Simulation summary

LiMoO₃ [R3c] / DFT (r2SCAN) / density: 4.90 g/cc / decomposition energy ΔEd (compound minus competing phases): 68 meV/atom / cohesive energy of the solid: 5.34 eV/atom / density of states at the Fermi level: 0.29 per eV per atom
Fe(SO₄)F [C2/c] / r2SCAN+U / density: 3.30 g/cc / decomposition energy ΔEd (compound minus competing phases): -5 meV/atom
Zr₂NiC₂ [I4/mmm] / DFT (r2SCAN) / density: 6.75 g/cc / decomposition energy ΔEd (compound minus competing phases): 56 meV/atom / cohesive energy of the solid: 7.00 eV/atom / density of states at the Fermi level: 0.36 per eV per atom
SrRuRhZn₃ [P6/mmm] / DFT (r2SCAN) / density: 7.63 g/cc / cohesive energy of the solid: 3.23 eV/atom / density of states at the Fermi level: 0.587 per eV per atom
K₃SbS₂F₄ [P1] / DFT (r2SCAN) / density: 2.85 g/cc / decomposition energy ΔEd (compound minus competing phases): 51 meV/atom / cohesive energy of the solid: 3.59 eV/atom
Ba₂C₂S [P4/nmm] / DFT (r2SCAN) / density: 4.02 g/cc / cohesive energy of the solid: 5.46 eV/atom
Mg2Zr3F15 [P2/m] / DFT (r2SCAN) / density: 2.92 g/cc / decomposition energy ΔEd (compound minus competing phases): 113 meV/atom / cohesive energy of the solid: 5.50 eV/atom / density of states at the Fermi level: 0.12 per eV per atom
Tl₂CdSnSe₄ [I4̄2m] / DFT (r2SCAN) / density: 6.87 g/cc / decomposition energy ΔEd (compound minus competing phases): -11 meV/atom / cohesive energy of the solid: 2.90 eV/atom; vs observed: density 7.144 g/cm³ (α, tetragonal, calculated from X-ray lattice parameters)
Ba2Ga2Rh2F3 [P4/nmm] / DFT (r2SCAN) / density: 6.58 g/cc / decomposition energy ΔEd (compound minus competing phases): 39 meV/atom / cohesive energy of the solid: 5.01 eV/atom / density of states at the Fermi level: 0.13 per eV per atom
VO [Cmcm] / DFT (r2SCAN) / density: 5.74 g/cc / cohesive energy of the solid: 5.97 eV/atom; vs observed: VO (Fm-3m): cohesive energy 1195 kJ/mol, or 6.193 eV per atom (heats of formation); VO (rock-salt, Fm-3m): density 5.758 g/cm³ (287 K)
HoRhCuSi₂ [P4/nmm] / DFT (r2SCAN) / density: 8.16 g/cc / decomposition energy ΔEd (compound minus competing phases): -2 meV/atom / density of states at the Fermi level: 0.27 per eV per atom
LuBiSe₃ [P2₁/m] / r2SCAN+rVV10 / density: 7.13 g/cc / decomposition energy ΔEd (compound minus competing phases): 20 meV/atom / cohesive energy of the solid: 4.28 eV/atom